subsurface interstitial P under the Si-terminated MnP-type RhSi(011) surface, axes b < a < c, 1.3 P atoms/nm², most stable site 2.15 to 4.3 Å deep / rev-vdW-DF2 (remark: a whole plane shifted sideways, so it may depend on the slab's size; metastable, as a structure with a displaced host atom lies lower) / greatest distance moved by a host atom 1.42 Å / energy penalty for host lattice deformation 3.93 eV
H-covered Si(001)-2×1 with rebonded SB steps, reaction GeH4(g) + H* → GeH3* + H2(g) (exchange with a surface group; the molecule's Ge atom gives one of its own H atoms to the leaving group, and takes the surface's) at a surface Si atom that is rebonded to a step, 4.73 nm² cell / ωB97M-V//r2SCAN+rVV10 (remark: not checked against measurements) / pre-reaction adsorption energy, negative when bound -0.28 eV / energy change on going from the separated reactants to the separated products -0.24 eV / reaction energy from separated reactants to adsorbed products, before desorption -0.25 eV / desorption energy of the gaseous product 0.00 eV
β-Si3N4(0001) slab terminated by 6.0 NH2 and 6.0 NH per square nanometer of surface, C atom (in C4H11NSi; bonded to H, N and C) of the adsorbed product of the step N-SiH2(NEt2)* + H → N-SiH2(NEtCHMe)* + H2 (earlier: SiH2(NEt2)2 binds at N-H and loses NEt2 as HNEt2), adsorption density 0.67 nm⁻² / r2SCAN ΔSCF on r2SCAN+rVV10 geometries (remark: not checked against measurements; the product may have lower forms; about the mean of a spin-split line) / core-level C 1s binding-energy shift (relative to C bonded to 2 H, N and C in gaseous SiH2(NEt2)2) -2.07 eV / initial-state part of the C 1s shift (relative to C bonded to 2 H, N and C in gaseous SiH2(NEt2)2) -0.77 eV / final-state (screening) part of the C 1s shift (relative to C bonded to 2 H, N and C in gaseous SiH2(NEt2)2) -1.30 eV
the gas-phase dissociative ionization e⁻ + ClO2F → ClOF + O⁺ + 2 e⁻ / r2SCAN-D4//ωB97X-D3(BJ) (remark: not checked against measurements) / thermodynamic energy threshold E_thr at 0 K 17.06 eV
the aqueous cleavage of the Si-Si bond of Si(SiH3)(CH3)(OH)-SiH3 (a cluster model of silicon with carbon) by F⁻, 3 further explicit waters, etchant at 1 mol/L, associative path / PBE0-D3(BJ)/SMD//B3LYP-D4 (remark: this method missed its lab check) / Gibbs energy ΔG of the post-reactive complex relative to the reactants at infinite separation (25 °C) -45.2 kJ mol⁻¹
amorphous In-Ga-Zn-O (In:Ga:Zn = 2:3:1), Ga atom (neighbours O at 1.81, 1.83 and 1.90 Å; H at 1.59 Å; nearest metal Ga at 3.07 Å; 1.59 Å from the defect) at interstitial H (charge -1; as H on metal; nearest metals Ga at 1.6 Å, In at 2.2 Å, Ga at 3.0 Å, Zn at 3.0 Å and Ga at 3.3 Å) / r2SCAN ΔSCF (remark: not checked against measurements; a learned potential made the glass; usually not the lowest form at this charge; includes a lasting rearrangement of the glass; without the cell's charged background, about 0.2 eV higher per unit of positive charge) / Ga 2p core-level binding energy shift relative to the Ga average in the defect-free film -0.31 eV
pristine Rh(111), surface Rh atom (bonded to H and 9 Rh, and to C of the adsorbate; level with the adsorbate-free surface's top heavy atom) beside reacted SiMe3Cl (split into C2H6Si (on Rh), CH3 (on Rh) and Cl (on Rh)), adsorption density 1.01 nm⁻² / r2SCAN ΔSCF on r2SCAN+rVV10 geometries (remark: its lab check passed, but had no case like this; other products may be lower) / BE(Rh 3d5/2) relative to the Fermi edge with single-line experimental calibration 307.06 eV / Rh 3d5/2 BE shift from the substrate signal -0.16 eV / initial-state contribution to the Rh 3d5/2 core-level shift relative to the substrate peak -0.26 eV / final-state contribution to the Rh 3d5/2 core-level shift relative to the substrate peak 0.10 eV
amorphous In-Ga-Zn-O (In:Ga:Zn = 2:1:2), In atom (neighbours O at 2.03, 2.19, 2.23, 2.33 and 2.42 Å; H at 1.88 Å; nearest metal Ga at 2.96 Å; 1.88 Å from the defect) at an O vacancy holding one H (charge -1; as H on metal; the missing O was bonded to 3 In and 1 Ga; nearest metals Ga at 1.6 Å, In at 2.2 Å, In at 2.4 Å, In at 2.5 Å and Ga at 3.4 Å) / r2SCAN ΔSCF (remark: not checked against measurements; a learned potential made the glass; the structure isn't a minimum in HSE06; it may ionize in a larger cell; metals trap two of the electrons, and in HSE06 such forms are almost never as stable as charge +1; without the cell's charged background, about 0.2 eV higher per unit of positive charge) / In 3d core-level binding energy shift relative to the In average in the defect-free film -0.08 eV
a free-standing (001) film of 6 cation layers cut from polar orthorhombic (Pca21) Hf0.5Zr0.5O2, polar axis c, Hf and Zr in alternate planes, with 2 HF taken up on each face per 26 Å² cell, faces named by its polarization as cut / PBEsol on r2SCAN+rVV10 geometries (remark: not checked against measurements; the film left that phase as it relaxed, and what it became depends on the search) / surface excess energy per unit area relative to the parent crystal and gaseous HF at 0 K, averaged over both sides -1.018 J m-2 / formation energy relative to monoclinic P21/c bulk and gas-phase HF at 0 K -224.3 meV per cation
HfSiO4 glass, reaction Hf-O + H2O → Hf-OH + H-O of one molecule with one Hf-O bond, for one 2.1 Å Hf–O bond chosen for its low-energy transition state, attacked Hf coordinated by 5 O, leaving O by 3 Hf, Hf–O–Hf angles 97° and 108° to that bond / r2SCAN+rVV10 (remark: a learned potential made the glass) / ZPE correction to the energy of the unreacted molecule next to the bond (relative to the free gas and bare glass) 0.12 eV
(101)-oriented α-cristobalite SiO2 with a single-silanol surface concentration of 4.9 × 10¹⁴ cm⁻², surface O atom (bonded to Si, and to Ru of the adsorbate; accepting an H bond from O; 0.4 Å below the adsorbate-free surface's top heavy atom) beside the adsorbed product of the step O-Ru(C5H5)* + N2H4 → O-Ru(NHNH2)* + CpH (earlier: RuCp2 binds at O-H and loses Cp as CpH), adsorption density 0.61 nm⁻² / r2SCAN on r2SCAN+rVV10 geometries (remark: the product may have lower forms) / atoms-in-molecules (AIM) charge on O in the ground state -1.44 e / Bader charge of O with the core hole (hole charge included) -0.85 e
reaction Ti(N(CH3)2)2NCl* → Ti(N(CH3)2)2N* + Cl* on N/Ti-terminated TiN(100) / r2SCAN+rVV10//rev-vdW-DF2 (remark: this method puts whole depositions too far uphill) / reaction energy for separately adsorbed reactants and products 0.66 eV
ilmenite-type CdSnO3, stress-free, space group R-3 / r2SCAN+rVV10 (remark: not checked against measurements; the ilmenite-type cell's phonons weren't tested) / average bond length dav of Cd 2.299 Å / effective coordination number of Cd 5.5 / average bond length dav of Sn 2.077 Å / effective coordination number of Sn 6
Pd4S (P-421c) / r²SCAN / unit-cell edge length a 5.151 Å / c lattice constant 5.616 Å; vs lab value: a = 5.115, c = 5.59 Å (tetragonal, Pd4Se type)
W impurity at the bcc-Mo Σ13(431)[-111] STGB, one solute per 1.01 nm² of boundary area / RPBE (remark: the same calculation in r2SCAN missed its lab check) / min E_seg vs. substitutional solute in bulk Mo (E_seg < 0: segregation favored) 0.02 eV
one platinum atom on an unsupported 1H-phase WSe2 monolayer with one selenium vacancy on the upper side / r2SCAN+rVV10 (remark: this method missed its lab check) / E_ads at the most favorable site, referenced to the isolated atom, positive for binding 6.10 eV / transition-state energy relative to the isolated atom, for passage through the sheet -1.09 eV / lowest-energy-site energy with respect to bulk platinum 0.01 eV / formation energy of the pass-through transition state, referenced to bulk Pt 5.02 eV / energy change from an adatom on the pristine sheet to the most stable site -3.41 eV / transition-state energy of through-layer migration, adatom on the pristine layer as reference 1.60 eV